Simulation summary

We ran PBEsol ΔSCF on r²SCAN+rVV10 geometries on a C atom (in C9H17N2Zr; bonded to H, 2 C and Zr; one of 5 alike) of reacted ZrCp(NMe2)3 (split into C9H17FN2Zr (with F from the slab, with no bond to the surface) and C2H6N (on Si)) on α-cristobalite SiO2(101) at a surface fluorine coverage of 4.9 nm⁻² (adsorption density 0.61 nm⁻²) (remark: its lab check passed, but had no case like this; other products may be lower) and found that its EB(C 1s) (adsorbate-free surface E_vac = 0, calibrated to one experimental line) is 290.30 eV.